* PbLa<sub>2</sub>O<sub>2</sub> in I4/mmm: r2SCAN magnetization M 0.0 Bohr magnetons per atom
* Ca2Al3Si in P6/mmm: r2SCAN magnetization M 0.0 Bohr magnetons per atom
* As<sub>2</sub>TeSe<sub>2</sub> in P2<sub>1</sub>/c: r2SCAN magnetization M 0.0 Bohr magnetons per atom
* LiSrN in P4<sub>2</sub>/mmc: r2SCAN magnetization M 0.0 Bohr magnetons per atom
* MnCuAl2 in P4/mmm: r2SCAN magnetization M 0.0 Bohr magnetons per atom
* K2Pb3MnO8 in R3m: HSE06 magnetization M 0.0 Bohr magnetons per atom
* delta-Ni<sub>3</sub>Sb: r2SCAN magnetization M 0.0 Bohr magnetons per atom
* Li<sub>2</sub>NbH<sub>6</sub> in P-62m: r2SCAN magnetization M 0.0 Bohr magnetons per atom
* ErTiP in P4/nmm: r2SCAN (remark: 4f moments left out; the magnetic order is undecided) magnetization M 0.2 Bohr magnetons per atom
* Hf(CN<sub>2</sub>)<sub>2</sub> in Pbcn: r²SCAN+rVV10 magnetization M 0.0 Bohr magnetons per atom
* IrVO<sub>5</sub> in Pnma: r²SCAN+U magnetization M 0.0 Bohr magnetons per atom
* Rh<sub>2</sub>FeGa in Fm-3m: r2SCAN magnetization M 1.1 Bohr magnetons per atom
* Ti<sub>2</sub>NbZn in F-43m: r2SCAN (remark: the magnetic order is undecided) magnetization M 0.6 Bohr magnetons per atom
* Th2Si3 in Imm2: r2SCAN magnetization M 0.0 Bohr magnetons per atom
* ThCr2Si2-type SrCo<sub>2</sub>Si<sub>2</sub> in I4/mmm: r2SCAN magnetization M 0.0 Bohr magnetons per atom
* Ca<sub>3</sub>P<sub>4</sub> in Fdd2: r²SCAN+rVV10 magnetization M 0.0 Bohr magnetons per atom
* Ba<sub>2</sub>IrO<sub>5</sub> in Pnma: r²SCAN+rVV10 magnetization M 0.0 Bohr magnetons per atom
* Sc<sub>3</sub>AlO<sub>6</sub> in Ia-3: r2SCAN magnetization M 0.0 Bohr magnetons per atom
* orthorhombic YNiO<sub>3</sub>: r2SCAN magnetization M 0.2 Bohr magnetons per atom
* Li<sub>2</sub>BeSiO<sub>4</sub> in Pc: r²SCAN+rVV10 magnetization M 0.0 Bohr magnetons per atom
* Li<sub>2</sub>Co(CO<sub>3</sub>)<sub>2</sub> in Fdd2: r2SCAN magnetization M 0.0 Bohr magnetons per atom
* Al<sub>2</sub>GeS in I-42d: r2SCAN magnetization M 0.0 Bohr magnetons per atom
* HoMn<sub>2</sub>Al<sub>2</sub>C in P4/mmm: r2SCAN (remark: 4f moments left out) magnetization M 0.0 Bohr magnetons per atom
* MgNiSnO<sub>4</sub> in Imma: r2SCAN magnetization M 0.0 Bohr magnetons per atom
* Tm3Zr in P21/m: r2SCAN (remark: 4f moments left out; the magnetic order is undecided) magnetization M 0.0 Bohr magnetons per atom
* Hf<sub>7</sub>SiO<sub>16</sub> in P1: r2SCAN magnetization M 0.0 Bohr magnetons per atom
* Cu2MgSe2 in P-3m1: r2SCAN magnetization M 0.0 Bohr magnetons per atom
* KAuF<sub>4</sub> in I4/mcm: r2SCAN magnetization M 0.0 Bohr magnetons per atom
* Ga<sub>2</sub>AlAsS<sub>3</sub> in Cm: r²SCAN+rVV10 magnetization M 0.0 Bohr magnetons per atom
* Zr<sub>6</sub>PtBi<sub>2</sub> in P-62m: r2SCAN magnetization M 0.0 Bohr magnetons per atom
* Mn<sub>4</sub>Sb<sub>3</sub>As in P-6m2: r2SCAN magnetization M 1.9 Bohr magnetons per atom
* Ti3TaGa2N2 in P3m1: r2SCAN magnetization M 0.0 Bohr magnetons per atom